First-principles data

interstitial H near the interface of Si3N4 on the polar faces of GaN, 2.5 Å into the GaN from interface 2, the N face, (000-1), of GaN against Si3N4, bonded to 1 N at charge +1, bonded to 2 Ga at charge -1 by HISS (remark: one site in one model; shallow levels aren't counted) → most stable defect charge state with the Fermi energy at the valence-band maximum of GaN 1 e, lowest-energy charge state with the Fermi level at the GaN CBM -1 e